DFT results

PBEsol on rescaled r2SCAN geometries gives hydrogen diffusing interstitially in hexagonal TaSi2 in #180 (remark: not checked against measurements) a classical energy barrier to three-dimensional migration (no ZPE) of 0.50 eV and a ZPE-corrected 3D migration barrier (ZPE from r2SCAN) of 0.47 eV. RPBE on rescaled r2SCAN geometries gives phosphorus diffusing interstitially in tetragonal WSi2 in #139 (pathway passes through substitutional P on the Si site, with the Si atom kicked out) (remark: not checked against measurements; reaching this path from the most stable site may cost more) a classical energy barrier to three-dimensional migration (no ZPE) of 1.15 eV and a ZPE-corrected 3D migration barrier (ZPE from r2SCAN) of 1.14 eV. PBEsol on rescaled r2SCAN geometries gives sulfur diffusing interstitially in tetragonal Ta in #136 (remark: not checked against measurements) a classical energy barrier to three-dimensional migration (no ZPE) of 1.12 eV and a ZPE-corrected 3D migration barrier (ZPE from r2SCAN) of 1.10 eV. PBEsol on rescaled r2SCAN geometries predicts that oxygen diffusing interstitially in cubic NbC in #225 (host C pushed off its site and replaced by O in the relaxed initial state) (remark: not checked against measurements; reaching this path from the most stable site may cost more) has a classical energy barrier to three-dimensional migration (no ZPE) of 1.39 eV and a ZPE-corrected 3D migration barrier (ZPE from r2SCAN) of 1.41 eV. PBEsol on rescaled r2SCAN geometries gives phosphorus diffusing interstitially in hexagonal WC in #187 (host C pushed off its site and replaced by P in the relaxed initial state) (remark: not checked against measurements; the small cell strains the interstitial, raising its energy; the small cell strains the saddle, raising its energy; one hop wasn't confirmed by a DFT saddle, so a barrier may be higher) a classical energy barrier to three-dimensional migration (no ZPE) of 4.66 eV and a ZPE-corrected 3D migration barrier (ZPE from r2SCAN) of 4.65 eV.